We ran WC on α′-Ag$_3$In (+1.6% (111) biaxial strain, out-of-plane dimension fixed) (remark: doubtful) and found that its density of states within about 0.2 eV of the Fermi energy is 0.326 states/eV per atom.

We ran PBEsol+SOC on an atomically thin sheet of TiTaS$_2$Te$_2$ and found that its density of states within about 0.2 eV of the Fermi energy is 0.610 states/eV per atom.